- substitutional niobium impurity on a host site 4.6 Å below the stepped (211) face of iridium: rev-vdW-DF2 signed vertical distance of Nb above the clean slab's top atoms -4.58 Å, off-site relaxation distance of niobium 0.02 Å, closest niobium–iridium contact distance 2.72 Å, AIM atomic charge q_Nb 1.47 e, maximum host-atom displacement Δr_max 0.05 Å